DFT results

a-InGaZnO4 model prepared by cooling at 3 K/ps, O atom (bonded to 1 In, 1 Ga and 1 Zn; 3.00 Å from the defect) at an O vacancy with one H 3.4 Å away (charge -1; as H on metal; the missing O was bonded to 2 Ga and 2 Zn; the metals nearest to the vacant site are Zn at 1.3 Å, Zn at 1.6 Å, Ga at 2.3 Å, In at 2.8 Å and Ga at 3.2 Å); r2SCAN (remark: such values missed their lab check; a learned potential made the glass; it may ionize in a larger cell; metals trap two of the electrons, and in HSE06 such forms are almost never as stable as charge +1); quadrupole coupling C_Q of ¹⁷O: 5.30 MHz; field-gradient asymmetry η: 0.69
hydroxylated monoclinic HfO2(-111), with 2.3 terminal OH and 2.3 bridging OH per nm², reaction O-TaCl4* + H2O → O-TaCl3(OH)* + HCl (co-reactant's ligand exchange; following O-H* + TaCl5 → O-TaCl4* + HCl; the grafted Ta is bonded to two O of the surface), 1.31 nm² cell; r2SCAN+rVV10 (remark: the reference surface relaxed to a lower form; the saddle covers only part of the step; the surface rearranged as it relaxed); zero-point correction to the activation barrier (from the adsorbed state): -0.04 eV; zero-point correction to the transition-state energy (relative to the separated reactants): 0.08 eV
Hf substituting for Si near the interface between HfO2 and Si(001), 1.3 Å into the Si from interface 2, the lower (001) face of Si against HfO2, at a site bonded to 4 Si; r2SCAN (remark: one site in one model; includes a wider rearrangement of the stack); effective correlation energy U (charge -1): -0.02 eV
Ga vacancy near the SiO2 interface on both polar faces of Al0.25Ga0.75N, 0.8 Å into the Al0.25Ga0.75N from interface 1, the metal face, (0001), of Al0.25Ga0.75N against SiO2, at a site bonded to 3 N + 1 O; HISS (remark: one site in one model; includes a wider rearrangement of the stack; the same calculation in HSE06 missed its lab check); transition level above valence band of Al0.25Ga0.75N (+2/+1): 2.30 eV; transition level above valence band of Al0.25Ga0.75N (+1/-2): 2.65 eV
2H-MoS2 (space group P63/mmc), C on S's site next to Re on Mo's site, 2H polytype, at the measured lattice, charge +1, atom: Re with 1 C at 2.01 Å and 5 S at 2.39 to 2.40 Å, part of the defect; r2SCAN ΔSCF (remark: such values missed their lab check, which had only other elements; the frozen core may make Re's shifts too large); core-level Re 4f binding-energy shift (relative to Re on Mo's site at charge +1): -0.17 eV; initial-state part of the Re 4f shift (relative to Re on Mo's site at charge +1): -0.19 eV; final-state (screening) part of the Re 4f shift (relative to Re on Mo's site at charge +1): 0.02 eV
polar orthorhombic HfO2 (space group Pca2_1) with 6.25% of the cations replaced by Y and 6.25% by Ta, epitaxial constraint: polar phase (001), biaxial strain +2%, orientation of lowest energy for this phase, 1 SQS, Hf28Y2Ta2O64; r2SCAN+rVV10; volume per cation site: 34.08 Å³; mean in-plane stress (positive if tensile): 6.4 GPa
mono-H-terminated Ge(100)-(2×1) (one H bonded to each dimer atom), etch step (*Ge)2GeBr2 + Br(g) → (*Ge)GeBr3 + *Ge• (Br• breaking the Ge-Ge back bond; once the site has reacted with 1 HBr), 1.28 nm² surface cell; HSE06-D3(BJ)//r2SCAN+rVV10 (remark: this method missed its lab check on barriers; a barrierless path may exist; its electronic state is in doubt; semilocal DFT tends to lower or remove radicals' barriers; the path was followed in a higher electronic state; the saddle covers only part of the step); activation barrier (from the adsorbed state): 0.03 eV; reverse barrier: 0.37 eV; overall barrier (largest rise from any state to a later one): 0.03 eV
aqueous complex formation ([Zn(H2O)6]^2+ + C10H8N2 = [Zn(C10H8N2)(H2O)4]^2+ + 2 H2O), ligand, in any protonation state: 2,2′-bipyridine; r2SCAN-D4/SMD//B3LYP-D4 with 12 explicit outer waters (remark: the same calculation in ωB97M-V/SMD missed its lab check; the method's mean absolute error on like measurements is 2.9 log units); log10 of the binding constant at 25 °C: 8.2
a single Al adatom at an A step (with a square microfacet) of Ir(111); transition-state theory on r2SCAN+rVV10 (remark: this method missed its lab check on barriers); rate per path of descending the step by a hop (25 °C): 8.1e+08 s⁻¹; rate per path of descending the step by a hop (100 °C): 4.6e+09 s⁻¹; rate per path of descending the step by a hop (250 °C): 3.3e+10 s⁻¹; rate per path of descending the step by a hop (400 °C): 1e+11 s⁻¹
(2×2) reconstruction of clean InP(111)A, reaction Sb(CH3)3(g) → Sb(CH3)2* + CH3* (dissociative adsorption; Sb(CH3)2 goes to the P atom and CH3 to the In atom) at two bonded surface atoms (bare In and bare P), 1.80 nm² surface cell; transition-state theory on HSE06-D3(BJ)//r2SCAN+rVV10 (remark: r2SCAN+rVV10 missed its lab check on barriers; a higher saddle may lie on the way; a spin crossing wasn't calculated; its electronic state is in doubt; the path was followed in a higher electronic state); log10 of the rate of crossing the barrier in s⁻¹ (from the gas at 1 Torr, per free site, 400 °C): -6.3; log10 of the rate of crossing the barrier in s⁻¹ (from the gas at 1 Torr, per free site, 550 °C): -5.0; log10 of the rate of crossing the barrier in s⁻¹ (from the gas at 1 Torr, per free site, 700 °C): -4.1; log10 of the rate constant of crossing the barrier in s⁻¹ (from the adsorbed state, 400 °C): -1.4; log10 of the rate constant of crossing the barrier in s⁻¹ (from the adsorbed state, 550 °C): 1.1; log10 of the rate constant of crossing the barrier in s⁻¹ (from the adsorbed state, 700 °C): 2.7
*COOH → *CO2 + *H on the Si/Ti-terminated Ti5Si3(0001) facet; harmonic transition-state theory on r2SCAN+rVV10//rev-vdW-DF2 (remark: the same calculation in rev-vdW-DF2 missed its lab check on barriers; run without spin, with rev-vdW-DF2's change with spin added; the program warned about an electronic state); log10 of the forward rate constant in s⁻¹ (200 °C): 6.3; log10 of the forward rate constant in s⁻¹ (300 °C): 7.5; log10 of the forward rate constant in s⁻¹ (400 °C): 8.4; log10 of the backward rate constant in s⁻¹ (300 °C, per site at unit coverages): -8.5
Fe_In near the a-HfO2/a-In3GaZn2O8 interface, distance to interface 2 = 0.7 Å, in a-In3GaZn2O8, O coordination number 6; HSE06 (remark: one site in one model; this method missed its lab check); isotropic Fe-57 hyperfine coupling of the atom with the most spin (charge state +2): -17.2 MHz
reaction MoHCp(CO)3* + O* → MoHCp(CO)2* + CO2* on Mo(110) precovered with 11.4 O per nm², surface cell area 1.75 nm²; harmonic transition-state theory on r2SCAN+rVV10//rev-vdW-DF2 (remark: the same calculation in rev-vdW-DF2 missed its lab check on clean surfaces' barriers; a bond is so stretched that an adsorbate may be little more than its pieces; it may split as it lands; the layer rearranges into a lower form than its reference; the layer has a lower arrangement that the search missed; the barrier may be far too high, as the path may not begin at the reactant's lowest pose; the layer rearranges into a higher form than its reference, and a lower one may exist; may be too fast, as any rise to the separated fragments isn't counted); log10 of the forward rate constant in s⁻¹ (200 °C, per site at unit coverages): -18.6; log10 of the forward rate constant in s⁻¹ (300 °C, per site at unit coverages): -13.0; log10 of the forward rate constant in s⁻¹ (400 °C, per site at unit coverages): -9.1
a-In–Ga–Zn–O with cation ratio In:Ga:Zn = 4:1:1, O atom (bonded to 2 In and 1 Ga; 3.29 Å from the defect) at an O vacancy (charge 0; the missing O was bonded to 3 In; nearest metals In at 1.5 Å, In at 2.3 Å, In at 2.8 Å, In at 3.8 Å and In at 3.9 Å); HSE06 on r2SCAN geometries (remark: such values missed their lab check; a learned potential made the glass; includes a lasting rearrangement of the glass); quadrupole coupling C_Q of ¹⁷O: 5.88 MHz
HZO (HfZrO4) (space group #7), (W_{Hf} + La_{Hf}) complex, polar orthorhombic phase, Hf and Zr in alternate (001) planes, charge -2, spin 3/2, about C1 symmetry, nucleus: La with 8 O at 2.23 to 3.00 Å, part of the defect, 3.44 Å from the atom with the most spin; HSE06 (remark: hardly checked against measurements for such a metal; the isotropic part lacks core polarization); principal ¹³⁹La hyperfine value (smallest in size): -0.66 MHz; principal ¹³⁹La hyperfine value (middle in size): -0.80 MHz; principal ¹³⁹La hyperfine value (largest in size): -1.27 MHz
monoclinic gallium(III) oxide, (V_{Ga} + In_{Ga}) complex, -2 charge state, S = 1/2, on a 4-fold coordinated Ga site (mean Ga–O distance 1.84 Å) and a 6-fold one (mean Ga–O distance 2.00 Å), near-Cs symmetry; HSE06; net spin on all the Ga atoms: -0.02 electrons; net spin on all the In atoms: 0.00 electrons; net spin on all the O atoms: 1.02 electrons
indiffusion of atomic fluorine at the aluminum/cobalt-terminated CoAl(110) surface, 4.4 F/nm² (3/cell), weakest-bound adatom, surface → subsurface (≤ 2.15 Å deep), most stable site of each, rest on the surface; rev-vdW-DF2 (remark: not checked against measurements); overall barrier (without zero-point energy): 4.44 eV; zero-point correction to the barrier: 0 eV; rate prefactor (300 °C): 2.9e+12 s⁻¹
alpha-quartz SiO2 (space group P3221), Ge on Si's site next to Sn on Si's site, charge -1, spin 1/2, about C1 symmetry; PBEsol on HSE06 geometries (remark: a lower, rearranged state exists); net spin on all the Ge atoms: 0.02 electrons; net spin on all the O atoms: 0.59 electrons; net spin on all the Si atoms: 0.02 electrons; net spin on all the Sn atoms: 0.37 electrons
cristobalite-like germanium diselenide (space group #122), Ta_{i}, each chemical potential set to the energy per atom of the pure element; HSE06 (remark: a lower state may be missing; a hybrid suits this metal reservoir poorly; not checked against measurements); formation energy with Fermi level in mid gap: 1.53 eV; most stable charge with Fermi level in mid gap: 1 e; formation energy with Fermi level at valence band top (charge +3): -1.09 eV; formation energy with Fermi level at valence band top (charge +2): -0.80 eV; formation energy with Fermi level at valence band top (charge +1): 0.31 eV; formation energy with Fermi level at valence band top (charge 0): 1.62 eV
gas-phase dissociative electron attachment e⁻ + ZrPh(OMe)3 → ZrPh(OMe)2⁻ + OCH3; B2GP-PLYP-D3(BJ)//ωB97X-D3(BJ) (remark: not checked against measurements; a ground state's spin is unsure); thermochemical threshold energy at 0 K: 4.71 eV
NiGe (space group Pnma), MnP-type structure, axes b < a < c, in shear on (101) along [010], other stresses relaxed; r2SCAN (remark: the structure may change to another form before the highest stress); volume change (at 11.4% shear strain): 1.6 %; volume change (at 12.2% shear strain): 1.8 %; volume change (at 14% shear strain): 2.0 %; volume change (at 17.5% shear strain): 2.4 %; volume change (at 19.9% shear strain): 2.6 %; volume change (at 20.6% shear strain): 2.6 %
rock-salt magnesia, (N_{O} + B_{Mg}) complex, net charge -1, electron spin 1/2, roughly Cs local symmetry; DD-PBE0 on HSE06 geometries (remark: this charge is never the stable one); net spin on all the B atoms: 0.68 electrons; net spin on all the Mg atoms: 0.04 electrons; net spin on all the N atoms: 0.05 electrons; net spin on all the O atoms: 0.24 electrons
amorphous In-Zn mixed oxide with a molar In-to-Zn ratio of 1:2, O atom (bonded to 4 In at 2.22 to 2.47 Å), quenched, defect-free, sample ID 7; HSE06 on r2SCAN geometries (remark: such values missed their lab check; a learned potential made the glass); quadrupole coupling C_Q of ¹⁷O: -1.96 MHz
clean (10-10) facet of GaN, ordered monolayer of the carboxylic acid C12H25NO2 (R-COOH → RCOO* + H*, R = 11-aminoundecyl, H* on a surface anion), areal density 3.04 nm⁻², 1-molecule supercell; BEEF-vdW on rev-vdW-DF2 geometries (remark: not checked against measurements); reaction energy per molecule (from the uncoated surface and the gas, negative if favourable): -3.93 eV
H-decorated In_Si near the (001) Si–Si4O5N2 interface, 3.4 Å on the silicon side of interface no. 1; HISS (remark: one site in one model; not checked against measurements); passivation reaction energy (negative if exothermic) exchanging atoms with H2 molecules (Fermi level at mid-gap of Si): -0.01 eV
SiH3SiHSiH3 adsorbed on Si-terminated CoSi2(111) precovered with 1.3 iPr-amd per nm², 1.49 nm² cell, iPr-amd: N,N'-diisopropylacetamidinate; r2SCAN+rVV10//rev-vdW-DF2 (remark: the same calculation in rev-vdW-DF2 missed its lab check on clean surfaces; an adsorbed state may be short-lived; a bond is so stretched that an adsorbate may be little more than its pieces; the clean surface was searched harder than the layer; the clean surface's cell may differ in width); change in adsorption energy from the clean surface (positive if weaker): 0.98 eV
amorphous In-Zn mixed oxide with a molar In-to-Zn ratio of 1:5, O atom (bonded to 1 In and 3 Zn; 2.78 Å from the defect) at interstitial H (charge -1; as a hydroxyl; nearest metals Zn at 2.5 Å, Zn at 2.5 Å, Zn at 2.6 Å, Zn at 2.7 Å and In at 2.9 Å); LAK on r2SCAN geometries (remark: such values missed their lab check; a learned potential made the glass; it may ionize in a larger cell; metals trap two of the electrons, and in HSE06 such forms are almost never as stable as charge +1; includes a lasting rearrangement of the glass); quadrupole coupling C_Q of ¹⁷O: 1.62 MHz
a 4-layer stack of MoSe2 in AbA BaB AcA CaC stacking, sites lettered from the bottom, anions in capitals; optB86b-vdW (remark: not checked against measurements; sensitive to the choice of valence shells); interlayer binding energy (per interface): 25.22 meV/Å²
C(100)-(2×1):H diamond with one H per dimer C, etch step (*C)2(*CH)CH + NF2(g) → (*C)2(*CH)C• + NHF2(g) (NF2• taking H), 1.01 nm² surface cell; r2SCAN+rVV10 (remark: its k-points omit Γ, so the gap may be too wide); highest occupied level of the slab (before the step, relative to vacuum): -4.66 eV; lowest unoccupied level of the slab (before the step, relative to vacuum): -0.30 eV; highest occupied level of the slab (after the step, with any gaseous product gone, relative to vacuum): -4.33 eV
bare Ni(111), ordered monolayer of the phosphonic acid C12H11O3P (R-PO(OH)2 → RPO3H* + ½ H2, R = biphenyl-4-yl), 4.81 molecules per nm², 2 per cell; BEEF-vdW on rev-vdW-DF2 geometries (remark: not checked against measurements); reaction energy per molecule (from the uncoated surface and the gas, negative if favourable): -1.10 eV; work function of the uncoated surface: 5.27 eV
a-In–Ga–Zn–O with cation ratio In:Ga:Zn = 1:4:1, Zn atom (neighbours O at 1.92, 1.94 and 1.98 Å; H at 1.79 Å; nearest metal Ga at 2.89 Å; 1.79 Å from the defect) at an O vacancy holding one H (charge -1; as H on metal; the missing O was bonded to 1 In, 1 Ga and 1 Zn; nearest metals Ga at 1.5 Å, In at 1.8 Å, Zn at 2.3 Å, In at 3.4 Å and Ga at 3.6 Å); r2SCAN (remark: such values missed their lab check; a learned potential made the glass; metals trap two of the electrons, and in HSE06 such forms are almost never as stable as charge +1); quadrupole coupling C_Q of ⁶⁷Zn: 33.3 MHz; field-gradient asymmetry η: 0.27
θ-Al2O3 (space group C2/m), Ga on Al's site next to Mg on Al's site, charge +1, spin 1, on the Al site with 4 O at a mean 1.77 Å and the Al site with 6 O at a mean 1.93 Å, about C1 symmetry, nucleus: Al with 4 O at 1.73 to 1.83 Å, 1.83 Å from the atom with the most spin; HSE06 (remark: the isotropic part lacks core polarization); isotropic ²⁷Al hyperfine coupling a: -11.3 MHz; axial ²⁷Al hyperfine coupling b (A∥ = a + 2b): 0.62 MHz